* a-Si3N4 surface at coverages of 4.3 nm⁻² for F and 4.3 nm⁻² for NH, reaction BuSH → SBu* + H* (by S-H scission, opening one of the surface's Si-N bonds; BuSH = butanethiol), in-plane cell area 1.16 nm²: rev-vdW-DF2//r2SCAN+rVV10 (remark: r2SCAN+rVV10 missed its lab check on barriers; its edge-sharing tetrahedra may be unusually reactive; one patch of a glass that a learned potential made; the slab has a lower form) activation energy from the adsorbed state 0.92 eV, ETS − E(separated reactants) 0.28 eV
* Si(100)-(2×1), with one Cl on each dimer atom, etch step (*O)2(*SiCl)SiCl + HCl(g) → (*O)(*SiCl)SiCl2 + *OH (HCl breaking the Si-O back bond; O inserted in two of its back bonds), 1.18 nm² cell: HSE06-D3(BJ)//r2SCAN+rVV10 with a ωB97M-V cluster correction (remark: r2SCAN+rVV10 missed its lab check on barriers) activation barrier relative to the adsorbed reactants 1.65 eV, relative TS energy (separated reactants = 0) 1.50 eV, reverse activation barrier 1.14 eV, ΔE‡_overall (maximum of Ej − Ei with state j after state i) 1.65 eV
* α-cristobalite SiO2(101) with 4.9 single Si-OH groups per nm², reaction O-TaCl4* + GeH4 → O-TaHCl3* + GeH3Cl (ligand swap with a co-reactant; following O-H* + TaCl5 → O-TaCl4* + HCl; the grafted Ta is bonded to one O and one OH of the surface), in-plane supercell area 1.63 nm²: rev-vdW-DF2//r2SCAN+rVV10 (remark: not checked against measurements) activation barrier relative to the adsorbed state 1.07 eV, saddle-point energy relative to the separated reactants 0.82 eV, Eb,rev referenced to the adsorbed products 0.32 eV, overall reaction barrier, maximum energy rise from any state to a subsequent state, including product desorption 1.14 eV